Calculated properties

Calculations on a Co-on-Si substitution in 3C-silicon carbide [F4̄3m] (q = +1, defect density 1×10²⁰ cm⁻³, without phonon-carrier scattering) with r2SCAN + T-matrix and Boltzmann transport (remark: this method missed its lab check on dopants that give free carriers; the defect's scattering is probably a little low) yield a mean inverse phonon lifetime at 2 THz from defect-induced force-constant changes alone of 0.048 ns⁻¹, a mean inverse phonon lifetime at 3 THz from defect-induced force-constant changes alone of 0.25 ns⁻¹, a mean inverse phonon lifetime at 4 THz from defect-induced force-constant changes alone of 0.84 ns⁻¹, a mean inverse phonon lifetime at 6 THz from defect-induced force-constant changes alone of 4.2 ns⁻¹, a mean inverse phonon lifetime at 8 THz from defect-induced force-constant changes alone of 21 ns⁻¹ and a mean inverse phonon lifetime at 12 THz from defect-induced force-constant changes alone of 42 ns⁻¹.